Computed values

- tetragonal Ir1 O2 (P42/mnm, tetragonal), Mn(Ir) center: r²SCAN (remark: not checked against measurements) solution energy (against bulk Mn and bulk Ir) -2.93 eV
- Ag_1 on Hf(0001): transition-state theory on RPBE with PBEsol's prefactor (remark: the same calculation in r2SCAN+rVV10 missed its lab check on barriers; the slab's magnetism may be an artefact) rate per path of hopping in the easiest direction (25 °C) 2.3e+10 s⁻¹, rate per path of hopping in the easiest direction (100 °C) 5.2e+10 s⁻¹
- amorphous GeO2 with one added La atom, mean of per-cell minimum-energy sites: r²SCAN (remark: not checked against measurements; a learned potential made the glass; charge or spin leaves the guest in some cells) transition level above valence band (+1/0) 3.73 eV
- O diffusion in Ir toward the stepped (211) surface, 4 O adatoms per cell (5.5 per nm²), the least tightly bound one going from its lowest-energy absorbed state 2.15–4.3 Å deep to the lowest-energy one up to 2.15 Å deep, the rest staying on the surface: BEEF-vdW on rescaled rev-vdW-DF2 geometries (remark: not checked against measurements) overall barrier (without zero-point energy) 1.92 eV
- Sb_Ti-doped TiO2 anatase (I41/amd) at 6.25% Ti-site occupancy (1.8×10^21 cm^-3), periodic dopants in the neutral charge state, lattice vectors of the r2SCAN-relaxed undoped host, spin-orbit effects omitted: r²SCAN (remark: not checked against measurements) shift of the valence band edge on doping (aligned at the host's cores) -0.128 eV, spectral weight kept by the valence band edge 98 %, share of the valence band edge on Sb 0.3 %, shift of the conduction band edge on doping (aligned at the host's cores) 0.100 eV, spectral weight kept by the conduction band edge 89 %, share of the conduction band edge on Sb 0.1 %
- amorphous indium gallium zinc oxide with an atomic ratio of In:Ga:Zn = 10:1:1, O atom (bonded to 2 In and 1 Ga; 2.71 Å from the defect) at an O vacancy with one H 2.5 Å away (charge -1; as H on metal; the missing O was bonded to 3 In and 1 Ga; the metals nearest to the vacant site are Ga at 1.6 Å, In at 2.1 Å, In at 2.2 Å, In at 2.4 Å and In at 3.6 Å): r²SCAN (remark: such values missed their lab check; a learned potential made the glass; the structure isn't a minimum in HSE06; metals trap two of the electrons, and in HSE06 such forms are almost never as stable as charge +1) quadrupole coupling C_Q of ¹⁷O 3.72 MHz, field-gradient asymmetry η 0.58
- cubic ordered ZnSe0.25S0.75 (P-43m, cubic), Al(i) center, chemically ordered alloy: r²SCAN Bader charge of the Al atom (defect charge +3) 2.38 e, Bader charge of the Al atom (defect charge -1) 1.72 e
- Ta2O5 (amorphous, 4.7 surface OH per nm²), C atom (in C4H13N2OTi; bonded to 3 H and N; C-N 1.47 Å; one of 2 alike) of the adsorbed product of the step O-Ti(NMe2)3* + H2O → O-Ti(NMe2)2(OH)* + HNMe2 (earlier: Ti(NMe2)4 binds at O-H and loses NMe2 as HNMe2), at a coverage of 0.79/nm²: PBEsol ΔSCF on r2SCAN+rVV10 geometries (remark: its lab check passed, but had no case like this; one small patch, and a learned potential made the glass; the surface is metastable, as it has a lower form; the product may have lower forms) core-level C 1s binding energy (from the vacuum level of the adsorbate-free surface, calibrated to one measured line) 289.51 eV
- Hf at the Σ13 (431)[-111] symmetric tilt grain boundary in bcc Mo, one solute atom per 1.01 nm²: r²SCAN (remark: only its sign was checked against measurements) Rice-Wang change in the work of separation per solute atom (negative if embrittling) (solute at its most stable site on either fracture surface) 0.08 eV, change in the work of separation per area (solute at its most stable site on either fracture surface) 0.01 J/m²
- 4H-SiC (P63mc, hexagonal), (Vac(Si) + Mg(Si)) complex, Si(h) and Si(k) sites, total magnetization 2 μ_B (q = -2) and 3 μ_B (q = -3): DD-r2SCAN (remark: the same atoms are lower as another defect; the spin is unsure; may be a broken-symmetry spin state; the pair isn't bound at some charges; such values missed their lab check) emission width at 0 K (electron capture at charge -2) 0.33 eV, emission width at 0 K (hole capture at charge -3) 0.33 eV
- gaseous SnH2(NMe2), name: (dimethylamido)dihydridotin: binary-encounter-Bethe (BEB) theory on G0W0 levels//ωB97X-D3(BJ) (remark: not checked against measurements) electron-impact ionization rate coefficient (Maxwellian electrons, kT = 2 eV) 7.7e-16 m³/s, electron-impact ionization rate coefficient (Maxwellian electrons, kT = 3 eV) 4.7e-15 m³/s, electron-impact ionization rate coefficient (Maxwellian electrons, kT = 5 eV) 2.5e-14 m³/s, electron-impact ionization rate coefficient (Maxwellian electrons, kT = 10 eV) 1.1e-13 m³/s
- elementary step MoBr4* → MoBr3* + Br* on the Si termination of Mo3Si(110) at 5.9 nm⁻² I precoverage, surface cell area 1.35 nm²: optB88-vdW//rev-vdW-DF2 (remark: the same calculation in rev-vdW-DF2 missed its lab check on clean surfaces' barriers; an adsorbed state may be short-lived) activation barrier from the adsorbed reactant 0.57 eV
- β-Si3N4(0001) with surface densities of 6.0 nm⁻² for NH2 and 6.0 nm⁻² for NH, band of the symmetric N-H stretch of weakly hydrogen-bonded NH2 bonded to Hf and Si (the higher in wavenumber of 2 such; one mode per cell) at the reacting site after the step N-HfCl2(NH2)* + NH3 → N-HfCl(NH2)2* + HCl (earlier: HfCl4 binds at N-H and loses Cl as HCl, then NH3 replaces the grafted group's Cl with NH2, releasing HCl), cell area 1.5 nm²: r2SCAN+rVV10 (remark: such values missed their lab check in r2SCAN+rVV10; the product may have lower forms) harmonic wavenumber 3498 cm-1, harmonic wavenumber with D in place of H 2529 cm-1
- amorphous indium gallium zinc oxide with an atomic ratio of In:Ga:Zn = 4:2:3, O atom (bonded to 1 In, 1 Ga and 2 Zn; 3.41 Å from the defect) at interstitial H (charge +1; as a hydroxyl; nearest metals In at 2.6 Å, In at 2.7 Å, In at 2.8 Å, In at 2.9 Å and Ga at 3.1 Å): r²SCAN (remark: not checked against measurements; a learned potential made the glass; without the cell's charged background, about 0.2 eV higher per unit of positive charge; with the core hole its sign may differ) initial-state O 1s binding-energy shift (relative to its element's mean in the defect-free film) 0.15 eV, initial-state O 1s binding-energy shift (relative to the same atom without the defect) 0.09 eV
- orthorhombic C1 N4 Si2 (Aea2, orthorhombic), Sb(C) center: DD-RSH-CAM (remark: this method missed its lab check on levels) emission width at 300 K (electron capture at charge 0) 0.65 eV
- aqueous conversion of [RuO2(C2O4)(H2O)] (trigonal bipyramidal, triplet, ligand bound by 2 carboxyl O) to [RuO(C2O4)(OH)2] (square pyramidal, singlet, ligand bound by 2 carboxyl O), balanced by liquid water; ligand, in any protonation state: oxalate: r2SCAN-D4/SMD//B3LYP-D4 with no outer waters (remark: not checked against measurements) standard Gibbs energy change at 25 °C -12.4 kJ/mol
- V_O defect in the vicinity of the polar-face 4H-SiC/nitrided SiO2 interface, 0.4 Å into the amorphous SiO2 from interface 1, the Si face, (0001), of 4H-SiC against nitrided SiO2, total charge 0, reaction: Si-Si + HCl → Si-Cl + H-Si: HSE (remark: one path at one site in one model; may include a change elsewhere in the stack; not checked against measurements) forward barrier 0.86 eV, reverse barrier 1.85 eV, reaction energy (final less initial state) -0.99 eV
- SiO2/Si0.75Ge0.25(001) strained to Si, Si dangling bond (backed by two Si and one Ge, a centre of the Pb family) with N in place of the Si near the interface, depth in Si0.75Ge0.25 = 0.9 Å, relative to interface 1: HISS (remark: one site in one model; shallow levels aren't counted) stable charge across the gap of Si0.75Ge0.25 0.00 e
- amorphous indium gallium zinc oxide with an atomic ratio of In:Ga:Zn = 3:1:2, Ga atom (neighbours O at 1.83, 1.87, 2.00 and 2.11 Å; H at 1.71 Å; nearest metal In at 2.87 Å; 1.71 Å from the defect) at an O vacancy holding one H (charge +1; as H on metal; the missing O was bonded to 3 In and 1 Ga; nearest metals Ga at 1.9 Å, In at 2.2 Å, In at 2.3 Å, In at 2.7 Å and Zn at 3.0 Å): r2SCAN ΔSCF (remark: not checked against measurements; a learned potential made the glass; without the cell's charged background, about 0.2 eV higher per unit of positive charge) core-level Ga 2p binding-energy shift (relative to its element's mean in the defect-free film) 0.00 eV
- uncovered (110) surface of GeO2 with the rutile structure, ordered monolayer of the thiol C8H18S (R-SH → RS* + H*, R = octyl, H* on a surface anion): optB88-vdW on rev-vdW-DF2 geometries (remark: this kind of calculation missed its lab check; sensitive to the slab's thickness; at one density or more, not every molecule is bonded to the surface; at one density or more, protons moved, so the layer isn't quite the equation's product) packing density with the lowest energy per molecule (out of 2.8, 3.74 and 4.2) 2.80 molecules/nm²
- amorphous Al2O3 on (-201) β-Ga2O3, O atom (bonded to 1 H at 0.97 Å and 3 Ga at 1.92 to 2.21 Å; bonded to the added H; 5.8 Å into the β-Ga2O3 from the interface) at an O vacancy with added 2 H (charge +2; 2.4 Å into the β-Ga2O3 from the interface) in a stack: PBEsol ΔSCF on HSE06 geometries (remark: atoms' shifts narrowly missed their lab check; one small model of the interface; the glass has partly ordered) core-level O 1s binding-energy shift (relative to the mean line inside the β-Ga2O3 without the defect) 2.46 eV, initial-state part of the O 1s shift (relative to the mean line inside the β-Ga2O3 without the defect) 1.92 eV, final-state (screening) part of the O 1s shift (relative to the mean line inside the β-Ga2O3 without the defect) 0.54 eV
- amorphous indium gallium zinc oxide with an atomic ratio of In:Ga:Zn = 2:1:1, O atom (bonded to 2 In, 1 Ga and 1 Zn; 3.35 Å from the defect) at an O vacancy holding two H (charge 0; as two H on metals; the missing O was bonded to 3 In; nearest metals In at 1.9 Å, In at 2.1 Å, In at 2.3 Å, In at 3.1 Å and Ga at 3.4 Å): r²SCAN (remark: such values missed their lab check; a learned potential made the glass) quadrupole coupling C_Q of ¹⁷O -2.52 MHz, field-gradient asymmetry η 0.37
- α-cristobalite SiO2(101) with a single-silanol density of 4.9 nm⁻², band of the O-H stretch of hydrogen-bonded OH bonded to Si (2 modes per cell) at the reacting site before the step Hf-O-H* + SiH(NMe2)3 → Hf-O-SiH(NMe2)2* + HNMe2 (earlier: HfCl4 binds at O-H and loses Cl as HCl, then H2O replaces the grafted group's Cl with OH, releasing HCl (three times)), cell area 1.6 nm²: rev-vdW-DF2 (remark: such values missed their lab check in r2SCAN+rVV10) harmonic wavenumber (intensity-weighted mean) 3206 cm-1
- rhombohedral YOF, Pd(Y) center: DD-RSH-CAM (remark: this charge state isn't settled) distance from the Pd atom to its nearest neighbour, O (charge +4) 1.86 Å, displacement of the Pd atom from the lattice site (charge +4) 0.38 Å, distance from the Pd atom to its nearest neighbour, O (charge +3) 1.87 Å, displacement of the Pd atom from the lattice site (charge +3) 0.30 Å, distance from the Pd atom to its nearest neighbour, O (charge 0) 1.90 Å, displacement of the Pd atom from the lattice site (charge 0) 0.85 Å
- Co(CO)3(NO) adsorbate on the CoAl(110) slab with mixed Al–Co termination and a pre-existing adlayer of 4.4 CO units per nm², surface cell area 0.91 nm²: optB88-vdW//rev-vdW-DF2 (remark: the same calculation in rev-vdW-DF2 missed its lab check on clean surfaces) adsorption energy (negative if bound) -2.63 eV
- diffusion of the interstitial N along the coincidence interface of Al-terminated θ-CuAl2(001) with two sheets of graphene, lattice-matched at 3:20 surface cells with a 15° twist, mismatch strain of 3.5% and -0.4% taken up by graphene: rev-vdW-DF2 (remark: the same calculation in r2SCAN missed its lab check; an idealized interface) migration barrier (along [010]) 1.25 eV, migration barrier (along [-100]) 1.25 eV, migration barrier in the easiest direction minus the bulk's -0.28 eV, migration barrier in the easiest direction minus the bulk's, plus the segregation energy -0.08 eV
- heavily selenium-doped GaAlAs2 (P-4m2) with 6.25% arsenic-site substitution (1.4×10²¹ cm⁻³), ordered alloy, neutral dopants in a periodic supercell, undoped r2SCAN lattice parameters, without SOC: r²SCAN (remark: not checked against measurements) shift of the valence band edge on doping (aligned at the host's cores) -0.127 eV, spectral weight kept by the valence band edge 97 %, share of the valence band edge on Se 2.9 %, shift of the conduction band edge on doping (aligned at the host's cores) -0.113 eV, spectral weight kept by the conduction band edge 98 %, share of the conduction band edge on Se 2.8 %
- polar orthorhombic (Pca21) ZrO2 with Mg on 6.25% of the cation sites and W on 6.25% of the cation sites, stress-free, one quasi-random Zr28Mg2W2O64 cell, uniform polarization reversal with the polar and spacer layers swapping roles: HSE06 on r2SCAN+rVV10 geometries (remark: the band's highest image may be no saddle; another path to the same state is lower) theoretical band gap (at the transition state) 4.44 eV
- F-terminated amorphous HfO2 (6.7 F nm⁻²), F atom (bonded to B, and to Hf of the surface; one of 2 alike) of intact adsorbed BF3, at a coverage of 0.84/nm²: PBEsol ΔSCF on r2SCAN+rVV10 geometries (remark: not checked against measurements; one small patch, and a learned potential made the glass; the surface is metastable, as it has a lower form) core-level F 1s binding-energy shift (relative to F bonded to B in gaseous BF3) -2.90 eV
- homogeneous gas reaction in which TaH(CH3)3Cl and BH3 swap ligands to yield TaH2(CH3)3 and BH2Cl: collision-limit rate theory on CCSD(T)//ωB97X-D3(BJ) (remark: not checked against measurements; no saddle was found, and the real rate may be far lower; the pair may be trapped as a complex) log10 of an upper bound on the rate constant in cm³ molecule⁻¹ s⁻¹ (100 °C, high-pressure limit) -20.0, log10 of an upper bound on the rate constant in cm³ molecule⁻¹ s⁻¹ (200 °C, high-pressure limit) -17.4, log10 of an upper bound on the rate constant in cm³ molecule⁻¹ s⁻¹ (300 °C, high-pressure limit) -15.7, log10 of an upper bound on the rate constant in cm³ molecule⁻¹ s⁻¹ (400 °C, high-pressure limit) -14.5
- aqueous [Co(C5H7O2)(H2O)4]²⁺ + e⁻ = [Co(C5H7O2)(H2O)4]⁺, ligand, in any protonation state: acetylacetonate: LC-ωPBE-D3(BJ)/SMD//B3LYP-D4 with no outer waters and a literature proton hydration energy (remark: the same calculation in ωB97M-V/SMD missed its lab check; the method's mean absolute error on like measurements is 0.44 V) standard reduction potential vs SHE 1.73 V
- cubic ordered In0.25Al0.75As (P-43m, cubic), C(Al) center, chemically ordered alloy: r2SCAN with HSE06 band edges (remark: this method missed its lab check on levels) zero phonon line (hole capture at charge 0) 1.24 eV, relaxation energy (hole capture at charge 0) 0.15 eV, mean phonon energy (hole capture at charge 0) 31 meV, lower bound on the Huang Rhys factor (hole capture at charge 0) 4.9, classical barrier to nonradiative capture (hole capture at charge 0) 1.95 eV, emission width at 300 K (hole capture at charge 0) 0.22 eV